Computed values

1. Sc4AsSb2Bi [P2/m, No. 10], neutral Bi-on-As antisite (Bi_{As}), 32-atom simulation cell, with respect to the elemental phases: PBEsol formation energy 1.19 eV
2. In3Ga3S8 [Imm2], neutral S vacancy (site 2 of 4), 28-atom cell: HISS density of electronic states g(E) within roughly 0.4 eV on either side of the Fermi level 0.154 states/eV per atom
3. Sc4In2AlN7 [Imm2, No. 44], neutral Al-on-In antisite (Al_{In}) (site 1 of 2), 28-atom simulation cell, with respect to the elemental phases: PET-OMAD-S (machine-learned potential) formation energy -2.84 eV
4. zinc silicate [I-42d, No. 122], Be on the Si site (Be_{Si}), 1 out of 6: HSE06 ΔE_sub 6.67 eV
5. K2Y4Cu4Se9 [C2/m, No. 12]: r2SCAN+rVV10 theoretical largest energy gap near the Fermi level 0.933 eV, theoretical HOMO-LUMO energy gap ΔEHL 0.933 eV
6. TiSnS4 [P2_1/c, No. 14]: PBEsol lowest Γ-point phonon frequency excluding acoustic modes (imaginary reported as negative) 61.27 cm-1
7. Ti2Co3Ir3 [R-3m, No. 166]: PBEsol heat of formation -0.48 eV atom⁻¹
8. Hf2PdAg3 [P4mm], neutral Ag-on-Hf antisite (next to 9 Ag and 1 Pd), 24-atom cell: optB88-vdW density of electronic states g(E) within roughly 0.4 eV on either side of the Fermi level 0.429 states/eV per atom
9. TiRuSi [Pnma, No. 62]: PBEsol theoretical electronic band gap 0.00 eV
10. TlSe-type KInS2 [I4/mcm], (100) surface, 15.4 Å film: HSE06 theoretical electronic band gap 3.36 eV
11. RbY2TlS4 [P-6m2, No. 187], (11-20) face, 6.0 Å thick: PBEsol E_vac − E_CBM 2.42 eV
12. K2HgSeTe [P2_1/m, No. 11], (100) face, 15.9 Å thick: MACE-MPA-0 (machine-learned potential) E_surf 0.08 J/m²
13. Mn2Fe5Co [P3m1, No. 156]: PBEsol C33 645.2 GPa, C44 177.5 GPa, isotropic Poisson ratio (VRH) 0.253, speed of sound (longitudinal, polycrystalline) 7.800 km/s, polycrystalline transverse sound velocity 4.485 km/s, Debye temperature (elastic) 689.9 K
14. KO3I [P2_1/m, No. 11], (100) face, 8.3 Å thick: PBEsol E_surf 0.27 J/m²
15. Ag4Al5 [P-1], Pd substituting for Ag (site 1 of 2), 1 in 16: r2SCAN cell length a 4.946 Å, b lattice parameter 4.987 Å, unit-cell parameter c 7.293 Å, average nearest-neighbor distance at the 12-coordinate dopant site 2.813 Å, change in cell volume per atom -0.783 %
16. SrCa2Zn2 [I4/mmm], (100) surface, 4.9 Å film: HSE06 density of electronic states g(E) within roughly 0.2 eV on either side of the Fermi level 0.575 states/eV per atom
17. Sc2MnTiO6 [R3, No. 146], Bi on the Ti site (Bi_{Ti}), 1 out of 4: r2SCAN+rVV10 net magnetic moment of the simulation cell (spin only) 19 μ_B, maximum site-projected spin moment 4.192 μ_B
18. TaW2MoN4 [P-6m2]: PBEsol lowest Γ-point phonon frequency excluding acoustic modes (imaginary reported as negative) 93.55 cm-1
19. CoTi2Se4 [C2/m]: HSE06 net spin moment 0.16 μ_B/atom
20. Ti3In3Al2, (10-10) slab, around 13 Å in thickness, indices relative to the ordered structure's axes, outermost Al exchanged for Sn: PBEsol density of electronic states g(E) within roughly 0.2 eV on either side of the Fermi level 0.726 states/eV per atom
21. CaLaAsSe [R3m, No. 160]: r2SCAN+SOC reciprocal of the direction-averaged inverse hole effective mass 0.646 m_0
22. CrMnAl2, (110) slab, about 10 Å thick, with indium in place of the outermost aluminum: PBEsol net spin moment 0.02 μ_B/atom
23. Zn8S7Se [P-4m2, No. 115], Cd on the Zn site (Cd_{Zn}) (site 2 of 4), with 6.25% cadmium: r2SCAN theoretical largest energy gap near the Fermi level 2.374 eV, theoretical HOMO-LUMO energy gap ΔEHL 2.374 eV
24. ScHfCuGa [F-43m, No. 216]: r2SCAN (remark: doubtful) density of electronic states g(E) within roughly 0.2 eV on either side of the Fermi level 0.514 states/eV per atom, average electron speed at the Fermi level 3.244 10⁵ m/s
25. Hf3Fe2In3 [P31m]: TASK density of electronic states g(E) within roughly 0.4 eV on either side of the Fermi level 0.668 states/eV per atom
26. MnNi2Al3, (110) slab, about 8 Å thick, with zinc in place of the outermost aluminum: HSE06 theoretical electronic band gap 0.00 eV
27. HfTa3Si2 [Fmm2]: SevenNet-0 (machine-learned potential) atomic volume 16.8 Å³/atom
28. MgLa2Cu4Si3 [C222, No. 21], Al on the Si site (Al_{Si}) (5-fold site), 1 out of 9: LDA (remark: doubtful: it includes the strain energy of another functional's geometry) ΔE_sub 0.62 eV
29. AuAgCu2 [P4/mmm], neutral Au vacancy, 32-atom cell, from the pure elements: PBEsol formation energy 1.60 eV
30. Mg4Rh2AuCu [R-3m, No. 166], neutral Mg-site vacancy (V_{Mg}) (14-fold site), supercell of 32 atoms: r2SCAN average outward relaxation of the first-neighbor shell around the defect -0.056 Å, displacement d_max of the most displaced host atom 0.123 Å
31. molybdenum(VI) dichloride dioxide [Cc, No. 9], ultrathin sheet, 1-layer-thick film: LDA (remark: doubtful) reciprocal of the direction-averaged inverse hole effective mass 1.934 m_0
32. CrSbSe [P2_13, No. 198], (001) face, 12.6 Å thick: r2SCAN E_surf 0.71 J/m²